{"compound": "Hf2 Se6 Ti1", "space_group": "P-3m1", "system": "Sc_Ti, 1 in 4", "method": "MACE-MPA-0 (machine-learned potential)", "remark": "doubtful: it includes the strain energy of another functional's geometry", "substitution energy [eV]": -0.77}
{"compound": "S3 Sb4 Te3", "system": "Pb_Sb (site 2 of 2) in a sheet, 1 in 8", "method": "SCAN", "remark": "doubtful: it includes the strain energy of another functional's geometry", "substitution energy [eV]": -0.18}
{"compound": "CdHgSSe", "space_group": "R3m", "system": "Sb substituting for Hg, under -1.5% of biaxial strain in the (0001) plane (on the ordered crystal's own axes), 1 in 7", "method": "GGA-PBE", "remark": "doubtful: it includes the strain energy of another functional's geometry", "substitution energy [eV]": 1.18}
{"compound": "Cd2 Mg1 O6 Zn3", "space_group": "P3m1", "system": "Al_Cd (site 2 of 2), 1 in 6", "method": "PW91", "remark": "doubtful: it includes the strain energy of another functional's geometry", "substitution energy [eV]": -4.57}
{"compound": "N5 Nb3 Ta2", "space_group": "P-6m2", "system": "Mo_Ta, 1 in 8", "method": "PET-MAD-S 1.6 (machine-learned potential)", "substitution energy [eV]": 1.78}
{"compound": "Ge2 Pd2 Sr1", "space_group": "I4/mmm", "system": "Pt_Pd, 1 in 10", "method": "GGA-PBEsol", "substitution energy [eV]": -0.14}
{"compound": "ZrTiH4", "space_group": "C2/m", "system": "Hf substituting for Zr, 1 in 4", "method": "vdW-DF-C09", "remark": "doubtful: it includes the strain energy of another functional's geometry", "substitution energy [eV]": 0.20}
{"compound": "B2Al3P4As", "space_group": "R3m", "system": "Si substituting for P (site 2 of 4), 1 in 16", "method": "r²SCAN", "substitution energy [eV]": 0.98}
{"compound": "Si4 Ta1 Ti1", "space_group": "C2", "system": "Sn_Si (site 1 of 4), 1 in 20", "method": "PW91", "remark": "doubtful: it includes the strain energy of another functional's geometry", "substitution energy [eV]": 1.58}
{"compound": "trigonal Se", "space_group": "P3121", "system": "P substituting for Se, 1 in 27", "method": "PET-OMat-S (machine-learned potential)", "substitution energy [eV]": 0.52}
{"compound": "Co1 Hf1 Ni1 Si2", "space_group": "C2/m", "system": "Ga_Si (next to 3 Co, 1 Ni and 1 Si), 1 in 12", "method": "GGA-PBEsol", "substitution energy [eV]": 1.20}
{"compound": "hexagonal antiperovskite LiBa3N", "system": "In_Li, 1 in 6", "method": "GGA-PBEsol", "substitution energy [eV]": -0.91}
{"compound": "Ge2 Se1 Sn1 Te2", "space_group": "P3m1", "system": "As_Se, 1 in 4", "method": "LAK", "remark": "doubtful: it includes the strain energy of another functional's geometry", "substitution energy [eV]": 1.05}
{"compound": "pyrochlore La2Ti2O7", "space_group": "Fd-3m", "system": "Nb_Ti, 1 in 8", "method": "PET-OMat-S (machine-learned potential)", "substitution energy [eV]": 1.02}
{"compound": "N3 Nb1 Ti2", "space_group": "I4/mmm", "system": "vanadium incorporated on the Nb sublattice, 1 in 5", "method": "PBE+rVV10L", "remark": "doubtful: it includes the strain energy of another functional's geometry", "substitution energy [eV]": 0.01}
{"compound": "Br1 P1 Ru2 S2", "space_group": "P21", "system": "Te_Br, 1 in 4", "method": "r²SCAN", "substitution energy [eV]": 0.45}
{"compound": "Pt4 S1 Se6 Te1", "space_group": "P3m1", "system": "Bi_Se (site 3 of 6), 1 in 24", "method": "optB88-vdW", "remark": "doubtful: it includes the strain energy of another functional's geometry", "substitution energy [eV]": 0.48}
{"compound": "Cs2 O8 Rb1 Ta1", "space_group": "I-42m", "system": "N_O (7-fold site), 1 in 16", "method": "LDA", "substitution energy [eV]": 2.89}
{"compound": "EuGe2-type BaSi2", "system": "Sr_Ba, 1 in 9", "method": "LDA", "remark": "doubtful: it includes the strain energy of another functional's geometry", "substitution energy [eV]": 0.14}
{"compound": "Hg1 Se1 Te1 Zn1", "space_group": "P3m1", "system": "Sb_Te, 1 in 9", "method": "LDA", "remark": "doubtful: it includes the strain energy of another functional's geometry", "substitution energy [eV]": 0.84}
{"compound": "Co1 S1 Sb1", "space_group": "P213", "system": "P_S, 1 in 8", "method": "PET-OMat-S (machine-learned potential)", "substitution energy [eV]": 0.37}
{"compound": "TiP-type ZrAs", "space_group": "P63/mmc", "system": "Pb substituting for As (site 2 of 2), 1 in 16", "method": "r²SCAN", "remark": "doubtful: it includes the strain energy of another functional's geometry", "substitution energy [eV]": 2.36}
{"compound": "bütschliite K2CaC2O6", "system": "Sr_K, 1 in 8", "method": "WC", "substitution energy [eV]": 0.63}
{"compound": "Hf1 S1 Se1", "space_group": "P3m1", "system": "Cl_Se, 1 in 9", "method": "SevenNet-0+D3(BJ) (machine-learned potential)", "substitution energy [eV]": -0.89}
{"compound": "Pb2 Se1 Te1", "space_group": "P-1", "system": "Sb_Se, 1 in 8", "method": "AM05", "remark": "doubtful: it includes the strain energy of another functional's geometry", "substitution energy [eV]": 1.67}
{"compound": "Cd2 S1 Se1", "space_group": "P3m1", "system": "Cl_S, 1 in 9", "method": "revPBE+D3(BJ)", "remark": "doubtful: it includes the strain energy of another functional's geometry", "substitution energy [eV]": 0.73}
{"compound": "B1 BaS", "system": "P_S, 1 in 16", "method": "PET-OMat-S (machine-learned potential)", "substitution energy [eV]": 2.94}
{"compound": "Mo4 W3", "space_group": "R3m", "system": "Cr_W (next to 4 Mo and 4 W), 1 in 12", "method": "GGA-PBEsol", "substitution energy [eV]": 0.33}
{"compound": "GaAl2N3", "space_group": "P63mc", "system": "Zn substituting for Ga, 1 in 8", "method": "RPBE+D3", "remark": "doubtful: it includes the strain energy of another functional's geometry", "substitution energy [eV]": 2.04}
{"compound": "Ge1 Si5", "space_group": "P-3m1", "system": "Sb_Ge, 1 in 6", "method": "GGA-PBE", "substitution energy [eV]": 1.09}
{"compound": "orthorhombic perovskite BaTiO3", "system": "Sb_Ti, 1 in 6", "method": "GGA-PBE", "remark": "doubtful: it includes the strain energy of another functional's geometry", "substitution energy [eV]": 6.10}
{"compound": "α-Si3N4", "system": "O_N (site 3 of 4), 1 in 16", "method": "MACE-MPA-0 (machine-learned potential)", "substitution energy [eV]": -1.64}